Simulation summary

| Crystal | Symmetry | Case | Functional | Remark | Result |
|---|---|---|---|---|---|
| AuCu7Sn8 intermetallic | P2/m | neutral vacancy on the copper sublattice (site 2 of 5), 32-atom cell, chemical potentials of the pure elements | HSE06 hybrid DFT | doubtful: it includes the strain energy of another functional's geometry | ΔE_f 0.46 eV |
| SrMgZnGa2 intermetallic | I-4m2 | - | optB88-vdW | - | calculated VBM–CBM gap 0.00 eV |